First-principles data

r2SCAN-D4/SMD//B3LYP-D4 with no outer waters predicts that the aqueous conversion of [TaF4(OH)2]⁻ (octahedral, singlet) to [TaOF4(H2O)]⁻ (octahedral, singlet) (H₂O(l) used to balance the equation) (remark: not checked against measurements) has a standard Gibbs energy difference (products − reactants) at 25 °C of 11.5 kJ/mol.

ωB97M-V/SMD//B3LYP-D4 with no outer waters gives the aqueous conversion of [Sc(OH)(H2O)5]²⁺ (octahedral, singlet) to [Sc(OH)(H2O)7]²⁺ (dodecahedral, singlet) (balanced by liquid water) (remark: not checked against measurements) a standard Gibbs energy difference (products − reactants) at 25 °C of 27.8 kJ/mol.

r2SCAN-D4/SMD//B3LYP-D4 with no outer waters predicts that the aqueous conversion of [W(OH)4(H2O)2] (distorted octahedral, triplet) to [WO(OH)2(H2O)3] (octahedral, singlet) (H₂O(l) used to balance the equation) (remark: not checked against measurements) has a standard Gibbs energy difference (products − reactants) at 25 °C of 57.8 kJ/mol.

LC-ωPBE-D3(BJ)/SMD//B3LYP-D4 with no outer waters gives the aqueous conversion of [TaO(C3H7NO2)(OH)3(H2O)] (distorted octahedral, singlet, ligand bound by 1 carboxyl O, protonated at amine N) to [TaO(C3H6NO2)(OH)2(H2O)] (octahedral, singlet, ligand bound by 1 amine N and 1 carboxyl O) (balanced by liquid water; ligand, in any protonation state: L-alaninate) (remark: not checked against measurements) a standard Gibbs energy difference (products − reactants) at 25 °C of -18.6 kJ/mol.

LC-ωPBE-D3(BJ)/SMD//B3LYP-D4 with no outer waters predicts that the aqueous conversion of [Fe(HCO3)(OH)(H2O)4]⁺ (octahedral, sextet, ligand bound by 1 O, protonated at O) to [Fe(CO3)(H2O)4]⁺ (octahedral, sextet, ligand bound by 2 O) (balanced by liquid water; ligand, in any protonation state: carbonate) (remark: not checked against measurements) has a standard Gibbs energy difference (products − reactants) at 25 °C of 5.4 kJ/mol.

PBE0-D3(BJ)/SMD//B3LYP-D4 with no outer waters gives the aqueous conversion of [SiO2F(OH)]²⁻ (tetrahedral, singlet) to [SiF(OH)5]²⁻ (octahedral, singlet) (balanced by liquid water) (remark: not checked against measurements) a standard Gibbs energy difference (products − reactants) at 25 °C of 33.9 kJ/mol.

LC-ωPBE-D3(BJ)/SMD//B3LYP-D4 with no outer waters predicts that the aqueous conversion of [Cd(NO3)(OH)(H2O)4] (distorted octahedral, singlet, ligand bound by 1 O) to [Cd(NO3)(OH)(H2O)2] (trigonal bipyramidal, singlet, ligand bound by 2 O) (balanced by liquid water; ligand, in any protonation state: nitrate) (remark: not checked against measurements) has a standard Gibbs energy difference (products − reactants) at 25 °C of -21.8 kJ/mol.

r2SCAN-D4/SMD//B3LYP-D4 with no outer waters gives the aqueous conversion of [Ru(C3H5O3)(H2O)4]²⁺ (octahedral, doublet, ligand bound by 1 alcohol OH and 1 carboxyl O, protonated at coordinated alcohol O) to [Ru(C3H5O3)(H2O)5]²⁺ (octahedral, doublet, ligand bound by 1 alcohol O, protonated at carboxyl O) (balanced by liquid water; ligand, in any protonation state: L-lactate) (remark: not checked against measurements) a standard Gibbs energy difference (products − reactants) at 25 °C of 1.9 kJ/mol.

PBE0-D3(BJ)/SMD//B3LYP-D4 with no outer waters gives the aqueous conversion of [Ru(NH2OH)(H2O)5]³⁺ (octahedral, doublet, ligand bound by 1 amine N, protonated at O on N) to [Ru(NH2OH)(H2O)5]³⁺ (octahedral, doublet, ligand bound by 1 O on N, protonated at amine N) (ligand, in any protonation state: hydroxylamine) (remark: not checked against measurements) a standard Gibbs energy difference (products − reactants) at 25 °C of 0.6 kJ/mol.

ωB97M-V/SMD//B3LYP-D4 with no outer waters predicts that the aqueous conversion of [Zn(SO4)(H2O)5] (octahedral, singlet, ligand bound by 1 sulfuryl O) to [Zn(SO4)(H2O)4] (trigonal bipyramidal, singlet, ligand bound by 1 sulfuryl O) (balanced by liquid water; ligand, in any protonation state: sulfate) (remark: not checked against measurements) has a standard Gibbs energy difference (products − reactants) at 25 °C of 8.9 kJ/mol.

ωB97M-V/SMD//B3LYP-D4 with no outer waters predicts that the aqueous conversion of [Cd(HO2)2(H2O)4] (octahedral, singlet, ligand bound by 2 O, protonated at O ×2) to [Cd(HO2)(H2O2)(OH)(H2O)2] (square pyramidal, singlet, ligand bound by 1 O and 1 OH, protonated at O ×2 and coordinated O) (balanced by liquid water; ligand, in any protonation state: peroxide) (remark: not checked against measurements) has a standard Gibbs energy difference (products − reactants) at 25 °C of -3.8 kJ/mol.

r2SCAN-D4/SMD//B3LYP-D4 with no outer waters gives the aqueous conversion of [Sn(H3SiO4)(H2O)4]⁺ (roughly square pyramidal, singlet, ligand bound by 1 O, protonated at O ×3) to [Sn(H3SiO4)(H2O)2]⁺ (trigonal pyramidal, singlet, ligand bound by 1 O, protonated at O ×3) (balanced by liquid water; ligand, in any protonation state: silicate) (remark: not checked against measurements) a standard Gibbs energy difference (products − reactants) at 25 °C of -6.8 kJ/mol.

PBE0-D3(BJ)/SMD//B3LYP-D4 with no outer waters predicts that the aqueous conversion of [Co(C2H5O7P2)(H2O)4]⁻ (octahedral, quartet, ligand bound by 2 phosphoryl O, protonated at alcohol O and phosphoryl O) to [Co(C2H5O7P2)(H2O)3]⁻ (trigonal bipyramidal, quartet, ligand bound by 2 phosphoryl O, protonated at alcohol O and phosphoryl O) (balanced by liquid water; ligand, in any protonation state: 1-hydroxyethane-1,1-diphosphonate) (remark: not checked against measurements) has a standard Gibbs energy difference (products − reactants) at 25 °C of 5.1 kJ/mol.

r2SCAN-D4/SMD//B3LYP-D4 with no outer waters predicts that the aqueous conversion of [Ag(H2O)5]⁺ (trigonal bipyramidal, singlet) to [Ag(H2O)3]⁺ (trigonal planar, singlet) (H₂O(l) used to balance the equation) (remark: not checked against measurements; a structure keeps a stray imaginary mode) has a standard Gibbs energy difference (products − reactants) at 25 °C of 1.0 kJ/mol.

LC-ωPBE-D3(BJ)/SMD//B3LYP-D4 with no outer waters predicts that the aqueous conversion of [In(CH4N2S)(H2O)5]³⁺ (octahedral, singlet, ligand bound by 1 S) to [In(CH4N2S)(H2O)6]³⁺ (pentagonal bipyramidal, singlet, ligand bound by 1 S) (balanced by liquid water; ligand, in any protonation state: thiourea) (remark: not checked against measurements) has a standard Gibbs energy difference (products − reactants) at 25 °C of 28.4 kJ/mol.

LC-ωPBE-D3(BJ)/SMD//B3LYP-D4 with no outer waters predicts that the aqueous conversion of [Ti(C2O4)(OH)(H2O)3]⁺ (distorted octahedral, singlet, ligand bound by 2 carboxyl O) to [TiO(C2HO4)(H2O)4]⁺ (octahedral, singlet, ligand bound by 1 carboxyl O, protonated at carboxyl O) (balanced by liquid water; ligand, in any protonation state: oxalate) (remark: not checked against measurements) has a standard Gibbs energy difference (products − reactants) at 25 °C of 5.4 kJ/mol.

PBE0-D3(BJ)/SMD//B3LYP-D4 with no outer waters predicts that the aqueous conversion of [Fe(NH2OH)(H2O)5]²⁺ (octahedral, quintet, ligand bound by 1 O on N, protonated at amine N) to [Fe(NH2OH)(H2O)5]²⁺ (octahedral, quintet, ligand bound by 1 O on NH, protonated at coordinated O on N) (ligand, in any protonation state: hydroxylamine) (remark: not checked against measurements) has a standard Gibbs energy difference (products − reactants) at 25 °C of 20.3 kJ/mol.

LC-ωPBE-D3(BJ)/SMD//B3LYP-D4 with no outer waters gives the aqueous conversion of [LaF2(H2O)6]⁺ (dodecahedral, singlet) to [LaF2(H2O)4]⁺ (octahedral, singlet) (H₂O(l) used to balance the equation) (remark: not checked against measurements) a standard Gibbs energy difference (products − reactants) at 25 °C of -1.2 kJ/mol.

ωB97M-V/SMD//B3LYP-D4 with no outer waters gives the aqueous conversion of [MoO2(C3H5O3)(OH)(H2O)] (distorted octahedral, singlet, ligand bound by 1 alcohol O and 1 carboxyl O, protonated at carboxyl O) to [MoO(C3H4O3)(OH)2(H2O)] (octahedral, singlet, ligand bound by 1 alcohol O and 1 carboxyl O) (balanced by liquid water; ligand, in any protonation state: L-lactate) (remark: not checked against measurements) a standard Gibbs energy difference (products − reactants) at 25 °C of 13.1 kJ/mol.

ωB97M-V/SMD//B3LYP-D4 with no outer waters predicts that the aqueous conversion of [In(C2H8N2)2(H2O)2]³⁺ (octahedral, singlet, ligand bound by 4 amine N) to [In(C2H8N2)(C2H9N2)(OH)(H2O)2]³⁺ (octahedral, singlet, ligand bound by 3 amine N, protonated at amine N) (balanced by liquid water; ligand, in any protonation state: ethylenediamine) (remark: not checked against measurements) has a standard Gibbs energy difference (products − reactants) at 25 °C of 19.1 kJ/mol.

r2SCAN-D4/SMD//B3LYP-D4 with no outer waters predicts that the aqueous conversion of [Sn(HPO4)(OH)4(H2O)]²⁻ (octahedral, singlet, ligand bound by 1 phosphoryl O, protonated at phosphoryl O) to [Sn(H2PO4)(OH)5]²⁻ (octahedral, singlet, ligand bound by 1 phosphoryl O, protonated at phosphoryl O ×2) (balanced by liquid water; ligand, in any protonation state: phosphate) (remark: not checked against measurements) has a standard Gibbs energy difference (products − reactants) at 25 °C of -0.7 kJ/mol.

ωB97M-V/SMD//B3LYP-D4 with 12 explicit outer waters and a learned potential's vibrations gives the aqueous conversion of [Co(C10H12N2O8)(H2O)]²⁻ (capped trigonal prismatic, quartet, ligand bound by 2 amine N and 4 carboxyl O) to [Co(C10H12N2O8)]²⁻ (octahedral, quartet, ligand bound by 2 amine N and 4 carboxyl O) (balanced by liquid water; ligand, in any protonation state: ethylenediaminetetraacetate) (remark: not checked against measurements; unsure by about 10 kJ/mol) a standard Gibbs energy difference (products − reactants) at 25 °C of 25.0 kJ/mol.

PBE0-D3(BJ)/SMD//B3LYP-D4 with no outer waters gives the aqueous conversion of [Ga(CH3N5)(OH)2(H2O)3]⁺ (octahedral, singlet, ligand bound by 1 ring N, protonated at ring N) to [Ga(CH2N5)(OH)(H2O)4]⁺ (octahedral, singlet, ligand bound by 1 ring N) (balanced by liquid water; ligand, in any protonation state: 5-aminotetrazolate) (remark: not checked against measurements) a standard Gibbs energy difference (products − reactants) at 25 °C of 3.2 kJ/mol.

r2SCAN-D4/SMD//B3LYP-D4 with no outer waters predicts that the aqueous conversion of [MoF2(OH)3(H2O)]⁻ (distorted octahedral, triplet) to [MoOF2(OH)(H2O)]⁻ (trigonal bipyramidal, singlet) (H₂O(l) used to balance the equation) (remark: not checked against measurements) has a standard Gibbs energy difference (products − reactants) at 25 °C of 64.2 kJ/mol.

ωB97M-V/SMD//B3LYP-D4 with no outer waters gives the aqueous conversion of [PbF(OH)(H2O)2] (seesaw, singlet) to [PbF(OH)] (bent, singlet) (H₂O(l) used to balance the equation) (remark: not checked against measurements) a standard Gibbs energy difference (products − reactants) at 25 °C of -1.1 kJ/mol.

PBE0-D3(BJ)/SMD//B3LYP-D4 with no outer waters predicts that the aqueous conversion of [NbF4(OH)(H2O)] (distorted octahedral, singlet) to [NbF4(OH)(H2O)2] (pentagonal bipyramidal, singlet) (H₂O(l) used to balance the equation) (remark: not checked against measurements) has a standard Gibbs energy difference (products − reactants) at 25 °C of 27.5 kJ/mol.

ωB97M-V/SMD//B3LYP-D4 with no outer waters gives the aqueous conversion of [BiF2(H2O)5]⁺ (distorted pentagonal bipyramidal, singlet) to [BiF2(H2O)3]⁺ (square pyramidal, singlet) (H₂O(l) used to balance the equation) (remark: not checked against measurements) a standard Gibbs energy difference (products − reactants) at 25 °C of -3.2 kJ/mol.

PBE0-D3(BJ)/SMD//B3LYP-D4 with no outer waters gives the aqueous conversion of [WO2F3(H2O)]⁻ (distorted octahedral, singlet) to [WO2F3]⁻ (trigonal bipyramidal, singlet) (H₂O(l) used to balance the equation) (remark: not checked against measurements) a standard Gibbs energy difference (products − reactants) at 25 °C of -1.8 kJ/mol.

r2SCAN-D4/SMD//B3LYP-D4 with no outer waters predicts that the aqueous conversion of [TiO(C7H3NO4)(H2O)3] (pentagonal bipyramidal, singlet, ligand bound by 2 carboxyl O and 1 ring N) to [Ti(C7H3NO4)(OH)2] (trigonal bipyramidal, singlet, ligand bound by 2 carboxyl O and 1 ring N) (balanced by liquid water; ligand, in any protonation state: dipicolinate) (remark: not checked against measurements) has a standard Gibbs energy difference (products − reactants) at 25 °C of -0.3 kJ/mol.

r2SCAN-D4/SMD//B3LYP-D4 with no outer waters gives the aqueous conversion of [CoF6]³⁻ (octahedral, singlet) to [CoF6]³⁻ (octahedral, quintet) (remark: not checked against measurements; a species may have a lower form) a standard Gibbs energy difference (products − reactants) at 25 °C of -13.9 kJ/mol.

ωB97M-V/SMD//B3LYP-D4 with 12 explicit outer waters and a learned potential's vibrations predicts that the aqueous conversion of [TiO(C3H2O4)(OH)2]²⁻ (square pyramidal, singlet, ligand bound by 2 carboxyl O) to [TiO(C3H2O4)(OH)2(H2O)]²⁻ (octahedral, singlet, ligand bound by 2 carboxyl O) (balanced by liquid water; ligand, in any protonation state: malonate) (remark: not checked against measurements; unsure by about 10 kJ/mol) has a standard Gibbs energy difference (products − reactants) at 25 °C of 26.0 kJ/mol.